Calculated properties

r²SCAN+rVV10 with HSE06 band edges predicts that P63mc BeO(11-20) on P212121 As2O5(110) has a valence offset (film less substrate) of -0.102 eV and a conduction offset (film less substrate) of 5.70 eV.

r²SCAN+rVV10 gives K(110) on NbIr(110) a work of separation of 1.07 J/m², a shortest distance across of 3.21 Å and a contact potential of -2.20 eV.

r²SCAN+rVV10 with HSE06 band edges predicts that Nb(100) on top of CaF<sub>2</sub>(111), lattice match 3 (remark: this method failed a lab check: a barrier's change between two metals on one substrate) has an electron barrier of 2.03 eV and a hole barrier of 7.47 eV.

DFT-PBEsol predicts that the Ga<sub>3</sub>Ti<sub>4</sub>Lu<sub>2</sub>N<sub>3</sub>(001) surface (Cmcm) has a surface energy of 2.11 J/m2.